DFT results

amorphous In-Zn oxide (In:Zn = 1:2), O atom (bonded to 2 In and 2 Zn; 2.94 Å from the defect) at an O vacancy (charge +2; the missing O was bonded to 2 In and 2 Zn; nearest metals In at 2.2 Å, Zn at 2.2 Å, In at 2.3 Å, Zn at 2.8 Å and Zn at 3.4 Å)
functional: LAK on r2SCAN geometries
remark: such values missed their lab check; a learned potential made the glass
quadrupole coupling C_Q of ¹⁷O: -3.08 MHz

WOCl$_{4}$(py) → WOCl$_{4}$ + py in the gas phase, py: pyridine
functional: ωB97M-V//ωB97X-D3(BJ)
remark: not checked against measurements
bond dissociation energy at 0 K: 1.05 eV

reaction Ru(C6H6)(tmm)* → Ru(CH2C(CH)CH2)(C6H6)* + H* on Ru(0001) precovered with 10.1 H per nm², 1.59 nm² cell, tmm: trimethylenemethane
functional: harmonic transition-state theory on r2SCAN+rVV10//rev-vdW-DF2
remark: the same calculation in rev-vdW-DF2 missed its lab check on clean surfaces' barriers; the search may have missed a lower arrangement of the layer; any barrier to entering the layer is left out; may be too fast, as any rise to the separated fragments isn't counted
log10 of the reaction probability per collision from the gas (300 °C, if the layer doesn't block it): 0.0

reactant complex (RC) for the ligand-exchange reaction TaH$_{2}$(CH$_{3}$)Cl$_{2}$ + BH$_{3}$ → TaH$_{3}$Cl$_{2}$ + BH$_{2}$CH$_{3}$ in the gas phase, 2S+1 = 1
functional: ωB97X-D3(BJ)
entropy at 298 K and 1 bar relative to the separated reactants: -160.7 J/(mol K)
Ta-B distance (additional bond between the two reactants): 2.26 Å
Ta-B Mayer bond order (additional bond between the two reactants): 0.60
Ta-H distance (additional bond between the two reactants): 2.17 Å
Ta-H Mayer bond order (additional bond between the two reactants): 0.22
H-B distance (additional bond between the two reactants): 1.26 Å

AlN in the NaCl (B1) structure containing 25% zinc and 25% germanium on the metal sites, 0 GPa, Al$_{24}$Zn$_{12}$Ge$_{12}$N$_{48}$ quasirandom supercell, single configuration
functional: GGA-PBEsol
remark: not checked against measurements
lattice constant a: 4.148 Å

α-Al$_{2}$O$_{3}$ (R$\bar{3}$c), Ga-for-Al substitution complexed with H at an interstitial site, total spin moment of 1 μB in the 0 charge state and 0 μB in the -1 charge state
functional: HISS
remark: one charge is never the lowest (negative U); such values missed their lab check
vertical emission energy if radiative (electron capture at charge 0): 1.74 eV
vertical photoionization energy (electron release from charge -1): 6.60 eV
vertical emission energy if radiative (hole capture at charge -1): 2.85 eV
vertical photoionization energy (hole release from charge 0): 7.71 eV

hydroxylated anatase TiO2(001), with 4.7 terminal OH per nm², F atom (bonded to Cl, and to Ti of the surface) of intact adsorbed ClF3, coverage 0.78 per nm²
functional: PBEsol ΔSCF on r2SCAN+rVV10 geometries
remark: not checked against measurements; the real surface's full reconstruction is left out; partly dissociated, with a bond stretched by over 18%; less sure, as electrons probably drifted into a level that the hole pulls down
core-level F 1s binding-energy shift (relative to F bonded to Cl in gaseous ClF3, a mean over 3 such atoms): -1.73 eV

interstitial C at the asymmetric 35.4° grain boundary (1 -4 1)/(-11 -4 5) (Σ27) in fcc Ir, site ranked 47 of 148 from the most stable by a learned potential, 1.06 solute atoms per nm²
functional: r²SCAN
shortest C-Ir distance: 1.88 Å
Bader charge of the C solute: -0.53 e
Voronoi volume of the C solute: 11.0 Å³